Simulation summary

| Crystal | Case | Theory | Remark | Reaction energy from separated reactants to separated products [eV] |
|---|---|---|---|---|
| SiO2 on Si0.75Ge0.25(110) strained to Si | Si dangling bond (backed by three Si, a centre of the Pb family) near the interface, 0.7 Å into the Si0.75Ge0.25 from interface 2, total charge 0, reaction: Si• + H2 → Si-H + H | r2SCAN+rVV10 | one path at one site in one model; the same calculation in HSE06 missed its lab check | 1.27 |